First-principles data

DFT-PBE gives the copper nickel oxide CuNi2O3 in Cmcm (remark: doubtful) an enthalpy of formation of -0.53 eV/atom.

CHGNet 0.3.0 (machine-learned potential) gives GdO in R3m an atomic volume of 19.4 Å³ per atom.